Q: What does SevenNet-l3i5 (machine-learned potential) give for HfZr2TiS8 (C222)?
A: The ΔEf is -1.35 eV per atom.

Q: What does PET-OMat-S (machine-learned potential) give for TaW3Co6 (P1)?
A: The ΔEf is 0.02 eV per atom.

Task: estimate the r²SCAN result for Sc5CuSe5S3 (Cm).
Answer: ΔEf -1.82 eV per atom

Q: What does PET-OMAD-S (machine-learned potential) give for Ca2ScAgTe4 (P2/m)?
A: The ΔEf is -1.14 eV per atom.

Task: estimate the PBEsol result for CaAl2O4 (P21/m).
Answer: ΔEf -3.17 eV per atom
Experimentally, CaAl2O4 (P21/c) has a formation enthalpy of -2326.3 kJ/mol (298.15 K).

Q: What does r²SCAN give for Y2Pt6Si (R-3m)?
A: The ΔEf is -1.18 eV per atom.

Q: What does r²SCAN+SOC give for Hf4RhCu (P4/mmm) (remark: doubtful: it includes the strain energy of another functional's geometry)?
A: The ΔEf is -0.40 eV per atom.

Q: What does PBEsol give for InGaAl8N10 (P4/m)?
A: The ΔEf is -1.05 eV per atom.

Task: estimate the BEEF-vdW result for BeAg2SnTeS3 (P1).
Answer: ΔEf -0.40 eV per atom

Task: estimate the LDA result for Sn5SSe4 (I4/mmm) (remark: doubtful: it includes the strain energy of another functional's geometry).
Answer: ΔEf -0.50 eV per atom

Task: estimate the PBEsol result for In3P2O8 (I-43d).
Answer: ΔEf -1.93 eV per atom

Task: estimate the HSE06+D3(BJ) result for Hf3TaS2TeSe5 (Pm).
Answer: ΔEf -1.35 eV per atom